Computed values

MnFeF8 (C2/m) by r2SCAN+U => net magnetic moment 0.00 μB per atom
BaMn2Bi2 (I4/mmm) by r2SCAN+rVV10 => density 7.54 g/cm³, energy above competing phases -9 meV/atom, cohesive energy 3.39 eV/atom